First-principles data

PBEsol ΔSCF on r2SCAN+rVV10 geometries run on β-Si3N4(0001) with 6.0 NH2 and 6.0 NH per nm², Co atom (in C2CoNO3; bonded to N and 2 C, and to N of the surface) of the adsorbed product of the step Co(CO)3(NO) → Co(CO)2(NO)* + CO, coverage 0.67 per nm² (remark: not checked against measurements; the product may have lower forms; less sure, as electrons probably drifted into a level that the hole pulls down; less sure for a transition metal in a compound) finished: core-level Co 2p3/2 binding-energy shift (relative to Co bonded to N and 3 C in gaseous Co(CO)3(NO)) = -3.16 eV